Sn3PdRh2La2 (Amm2, #38), +2% biaxial strain in the (001) plane, other dimensions held | PBEsol | N(E) within ~0.2 eV of E_F 0.696 states/eV per atom | E_strain 11.21 meV atom⁻¹ | average in-plane stress (tensile positive) 3.792 GPa
Pt4FePd3 (P4/mmm, #123) | LDA | N(E) within ~0.2 eV of E_F 1.425 states/eV per atom | spin polarization ratio near the Fermi energy 4.70 % | maximum site-projected spin moment 2.671 μ_B
Cu2PdMg4 (R-3m, #166) | BEEF-vdW | calculated electronic band gap 0.00 eV
Zr2Ta3NbN2 (P4mm), -0.8% biaxial strain in the (001) plane | N12 | calculated electronic band gap 0.00 eV
AlAuNi2 (F-43m, #216) | PBEsol | formation energy from the elements -0.28 eV per atom
ordered Hf0.5Zr0.5 (P-6m2, #187) | r2SCAN | cell volume per atom 22.9 Å3/atom
Ga4V8BC3 (R3m, #160), -0.8% biaxial strain in the (0001) plane | PET-MAD-S 1.6 (machine-learned potential) | E_strain 1.262 meV atom⁻¹ | average in-plane stress (tensile positive) -2.172 GPa
C6H16I2N2Pd (C2/c, #15), at 1 GPa | HSE06 | calculated minimum direct band gap 2.642 eV | directionally averaged hole effective mass (harmonic mean) 1.747 m0